We ran r2SCAN+rVV10 on SbTe$_{2}$Se$_{6}$ [C2/m, no. 12] and found that its volume is 27.4 Å³ per atom.
When a (100) slab of antiperovskite Ti$_{3}$AlN is calculated with r2SCAN meta-GGA, the surface energy is 1.80 J/m².
We ran BEEF-vdW, on RPBE's structures on a (131) slab of WReB [Fmmm, no. 69] and found that its adsorption energy of H by BEEF-vdW is -0.50 eV, its adsorption energy of CO by BEEF-vdW is -1.92 eV and its adsorption energy of H less that of CO by BEEF-vdW is 1.42 eV.
We ran BEEF-vdW on C in an interstitial position in Cu$_{3}$Sn [Pmmn, no. 59] (remark: sensitive to the k-mesh) and found that its binding energy of one added C atom is -3.30 eV.
When ZrTiMo [Imma, no. 74] is calculated with r2SCAN meta-GGA, the density is 7.04 g/cm³, the energy above competing phases is 23 meV/atom, the cohesive energy is 5.39 eV/atom and the states at Fermi level is 1.14 per eV per atom.
When Fe$_{4}$Zn$_{5}$ [I4/mmm, no. 139] is calculated with r2SCAN meta-GGA, the density is 7.92 g/cm³, the energy above competing phases is 13 meV/atom, the cohesive energy is 2.90 eV/atom and the states at Fermi level is 0.40 per eV per atom.
We ran r2SCAN meta-GGA on V8NH2 [C2/m] and found that its volume is 10.6 Å³ per atom.
We ran r2SCAN meta-GGA on the (110) surface of Au5Cd8 [I-43m] and found that its work function is 4.24 eV.
We ran DFT-LDA on the (100) surface of ZrOs [Pm-3m] and found that its surface energy is 2.94 J/m².
We ran r2SCAN meta-GGA on TiIr$_{2}$ [Cmmm, no. 65] and found that its root-mean-square Fermi velocity is 5.14 10⁵ m/s, its plasma frequency along a is 3.86 eV, its plasma frequency along b is 5.71 eV and its plasma frequency along c is 5.61 eV.
When La$_{16}$RhSi$_{11}$ [P$\bar{4}$, no. 81] is calculated with r2SCAN meta-GGA, the volume is 28.9 Å³ per atom.
We ran r2SCAN meta-GGA on a neutral Mg vacancy defect in Mg$_{3}$Au$_{2}$Sn [P$\bar{3}$m1, no. 164] (Mg-rich growth conditions) and found that its formation energy is 0.78 eV.
We ran r2SCAN+rVV10 on CdZn3Se4 [I-42m] and found that its formation energy is -0.79 eV per atom.
When Ti$_{2}$GaGe$_{2}$Si [Pmma, no. 51] (treated as non-magnetic) is calculated with r2SCAN meta-GGA, the volume is 15.4 Å³ per atom.
We ran r2SCAN meta-GGA on Sr$_{2}$NiRh$_{3}$ [R$\bar{3}$m, no. 166] and found that its formation energy is -0.22 eV per atom.
When domeykite (Cu$_{3}$As) is calculated with DFT (PBEsol), the calculated band gap is 0.00 eV.
When Sc$_{2}$Te$_{3}$ [Fddd, no. 70] (treated as non-magnetic) is calculated with r2SCAN+rVV10, the density is 5.29 g/cm³ and the cohesive energy is 4.63 eV/atom. In the lab, Sc2Te3 (phase not stated) shows a density of 5.29 g/cm³ and a cohesive energy of 4.38 eV per atom (heats of formation).
We ran r2SCAN+U on LiTi4VO8 [C2/m] and found that its calculated band gap is 0.85 eV.
We ran r2SCAN+rVV10 on a (0001) slab of Bi2Te3-type In$_{2}$Te$_{3}$ [R$\bar{3}$m, no. 166] and found that its work function is 5.54 eV.
When In$_{4}$SnTe$_{7}$ [Pmn2$_{1}$, no. 31] is calculated with r2SCAN+rVV10, with faces that a learned potential relaxed and DFT didn't, the formation energy of a 5 nm particle, from slabs that a learned potential relaxed and DFT didn't is -0.239 eV per atom.
When Zn(SH)Br [P6$_{3}$mc, no. 186] is calculated with HSE06 hybrid DFT, the calculated band gap is 4.20 eV.
We ran r2SCAN meta-GGA on BaLa$_{2}$Ru [R$\bar{3}$m, no. 166] and found that its volume is 39.8 Å³ per atom.
When Gd$_{2}$HgO$_{4}$ [C2/m, no. 12] is calculated with r2SCAN meta-GGA, the volume is 15.5 Å³ per atom.
When TaPt$_{6}$Zn [P4/mmm, no. 123] is calculated with DFT (PBEsol), the density is 19.67 g/cm³, the energy above competing phases is -48 meV/atom and the states at Fermi level is 0.51 per eV per atom.
When a (10$\bar{1}$1) slab of Pr$_{2}$Mn$_{4}$Co$_{13}$ [R3m, no. 160] is calculated with r2SCAN meta-GGA, the surface energy is 1.60 J/m².
When a (001) slab of ordered Sr$_{0.25}$Ca$_{0.75}$Si [Pmm2, no. 25] is calculated with RPBE, the adsorption energy of H by RPBE is -0.233 eV, the adsorption energy of CO by RPBE is -0.63 eV and the adsorption energy of H less that of CO by RPBE is 0.40 eV.
When anatase TiO2 [I41/amd] is calculated with r2SCAN meta-GGA, the bulk modulus is 199 GPa. In the lab, TiO2 (I41/amd) shows a bulk modulus of 179 GPa (anatase, isothermal, high-pressure compression).
When Cs2LiNbO4 [Cmc21] is calculated with HSE06 hybrid DFT, the calculated band gap is 5.81 eV.
When HfMoO$_{4}$ [Cmmm, no. 65] is calculated with r2SCAN+rVV10, the formation energy is -2.90 eV per atom.
When W3Mo [Fm-3m] is calculated with r2SCAN meta-GGA, the formation energy is 0.00 eV per atom.
We ran r2SCAN+rVV10 on VI$_{2}$Br [C2/m, no. 12] (remark: the magnetic order is undecided) and found that its magnetic moment is 0.50 μB per atom.
When Ag$_{2}$Ti$_{4}$O$_{9}$ [C2/m, no. 12] is calculated with r2SCAN meta-GGA, the magnetic moment is 0.00 μB per atom.